DFT results

Task: estimate the LDA result for neutral antisite Ag on the Al sublattice (site 3 of 4) in AgAl7 (P4/mmm, No. 123) (32-atom supercell, Al-rich conditions) (remark: doubtful: it includes the strain energy of another functional's geometry).
Answer: formation enthalpy 0.05 eV

Q: What does MACE-MPA-0+D3(BJ) (machine-learned potential) give for a neutral vacancy on the Ag sublattice in LiAgGa2S4 (I-4, No. 82) (pure-element reservoirs, 32-atom supercell)?
A: The formation enthalpy is 0.95 eV.

Task: estimate the HSE06 result for a neutral Co-on-Pt antisite in Sc2Co3Pt (P63/mmc) (36-atom cell, from the pure elements) (remark: doubtful: it includes the strain energy of another functional's geometry).
Answer: formation enthalpy 1.52 eV

Task: estimate the mBEEF result for a neutral vacancy on the Mg sublattice (site 1 of 3) in Mg3Cd2ZnSe6 (P3m1, No. 156) (pure-element reservoirs, 48-atom supercell) (remark: doubtful: it includes the strain energy of another functional's geometry).
Answer: formation enthalpy 5.21 eV